Computed values

CuY2B2 (space group Cmmm, orthorhombic) by r2SCAN -> wavelength (dip in reflectance) 580 nm, reflectance (dip in reflectance) 33 %